DFT results

Formula; System; Theory; Remark; ETS(covered) − ETS(clean), both relative to the gas phase [eV]
reaction Rh(MeCp)(chd)* → Rh(cyclo[C(CH2)CHCHCHCH])(chd)* + H* on Rh(211) precovered with 7.9 O per nm²; 1.78 nm² cell, chd: 1,3-cyclohexadiene; RPBE//rev-vdW-DF2; "the layer rearranges into a higher form than its reference, and a lower one may exist; it binds differently on the clean surface"; 2.21
surface step MoOCl4* + Al* → MoOCl3* + AlCl* on an Mo(321) slab carrying 5.4 preadsorbed Al atoms per nm²; slab area 1.11 × 10⁻¹⁴ cm² per cell; rev-vdW-DF2; "this method missed its lab check on clean surfaces' barriers; the clean surface's value is doubtful; only an estimate, as no saddle converged"; 2.51
bond-breaking step HCOOH* → HCO* + OH* on Ru(0001) with a pre-adsorbed (Cp) layer of 1.3 nm⁻²; slab area 1.59 × 10⁻¹⁴ cm² per cell; r2SCAN+rVV10//rev-vdW-DF2; "the same calculation in rev-vdW-DF2 missed its lab check on clean surfaces' barriers; the clean surface's cell may differ in width"; -0.04
ALD surface step H2* + F* → HF* + H* on Ir(211) with 14.6 nm⁻² of preadsorbed F; slab area 1.09 × 10⁻¹⁴ cm² per cell; RPBE//rev-vdW-DF2; "the layer has a lower arrangement that the search missed; the layer rearranges into a higher form than its reference, and a lower one may exist; the clean surface's value is doubtful; the clean surface was searched harder than the layer; it binds differently on the clean surface"; 2.04